r²SCAN run on AlMg2Sc3 in P-3m1, #164 finished: formation enthalpy = -0.2 eV atom⁻¹
r2SCAN+U run on SnCr2ZnO6 in R3, #146 finished: formation enthalpy = -2.1 eV atom⁻¹